Simulation summary

Q: What does r2SCAN give for Ir3La5MgO16 (P-1)?
A: The largest spin magnetic moment in an atom-centered sphere is 0.77 μB.

Task: estimate the r²SCAN+rVV10 result for Gd6FeCl10 (P-1).
Answer: largest spin magnetic moment in an atom-centered sphere 7.09 μB

Q: What does r2SCAN give for Ac2LiO6Ru (P21/c)?
A: The largest spin magnetic moment in an atom-centered sphere is 1.55 μB and the energy by which the best altermagnetic configuration is favored over the best non-altermagnetic one is -2.2 meV per magnetic atom.

Task: estimate the r²SCAN+U result for CuO7S2 (P-1).
Answer: largest spin magnetic moment in an atom-centered sphere 0.78 μB